| Formula | System | Method | Remark | Initial-state In 1s binding-energy shift (relative to its element's mean in the defect-free film) [eV] | Initial-state In 1s binding-energy shift (relative to the same atom without the defect) [eV] |
|---|---|---|---|---|---|
| InGaZnO₄ in the amorphous phase | In atom (bonded to 6 O; to 5 O without the defect; 2.77 Å from the defect) at interstitial H (charge +1; as a hydroxyl; nearest metals Ga at 2.5 Å, In at 2.7 Å, In at 2.8 Å, Ga at 3.1 Å and In at 3.1 Å) | r²SCAN | not checked against measurements; a learned potential made the glass; without the cell's charged background, about 0.2 eV higher per unit of positive charge; with the core hole its sign may differ | 0.22 | 0.31 |